First-principles data

| formula | case | theory | remark | effective correlation energy U [eV] |
|---|---|---|---|---|
| self-trapped-hole peroxide center with net charge +2 in amorphous Ga-Zn mixed oxide ([Ga]:[Zn] = 5:1) | on atoms within a few Å of an O site at the top of the valence band, originally bonded to Ga at 1.83 Å, Ga at 1.84 Å, Zn at 2.01 Å | r²SCAN | a learned potential made the glass; not checked against measurements, and a related check on crystals missed; a single hole may be bound too weakly; one site in one model; a lower form of another sort isn't counted; the holes would rather be in the valence band | -0.62 |